Computed values

crystal; space group; case; theory; result
double perovskite strontium zinc tungstate; P21/c; Na incorporated on the Sr sublattice; the study of a defect in HSE06 (with r2SCAN's lattice and size correction); "HSE06 donor ionization energy 3.75 eV; HSE06 defect acceptor level above the VBM 0.92 eV; deepest defect level from the nearest band edge (HSE06) 0.92 eV"
Gd3Ni7B2; P63/mmc; -; DFT-r2SCAN; incompressibility 143 GPa
CsRbSe; P4/nmm; -; r2SCAN+rVV10; heat of formation -1.28 eV per atom
Rb3GaSe3; C2/m; -; r2SCAN+rVV10; "degree of elongation of the equilibrium particle shape 1.14; particle flatness (Wulff model) 1.27; fraction of the Wulff shape covered by the predominant {hkl} family 37 %; Wulff-averaged surface energy 0.30 J m⁻²; formation energy ΔE_f for a 5 nm crystallite -1.180 eV per atom; sphericity of the Wulff shape 0.919"
cubic double perovskite Ba2ZnUO6; -; -; r2SCAN+rVV10; heat of formation -3.08 eV per atom
Zn3Sn4VP16O48; P2; -; DFT-r2SCAN; "density ρ 3.45 g/cm³; formation energy with respect to competing phases 67 meV atom⁻¹; cohesive energy E_c 5.09 eV per atom"
ilmenite-type CuVO3; R-3; Sn incorporated on the vanadium sublattice; the study of a defect (r2SCAN, against HSE06's band edges); ΔE_f of the defect at midgap under optimal growth conditions for its formation 1.63 eV
BiScO4; P2/c; -; r2SCAN+rVV10; "energy separation to the next conduction band at the CBM 1.57 eV; smallest energy separation to the next band among states near the valence band maximum 0.00 eV; smallest principal effective mass of holes 1.86 m_0; effective hole mass m_h* along the direction of largest mass 5.14 m_0; absolute VBM offset between spin channels 0.00 eV; separation ΔE between the top valence band and the next lower band at the hole band edge 0.21 eV"